Formula, Functional, Remark, "Forward barrier E_a,fwd, referenced to the adsorbed reactant [eV]"
the reaction CHCHC* → CCHC* + H* on Rh(211), rev-vdW-DF2, this method missed its lab check, 0.97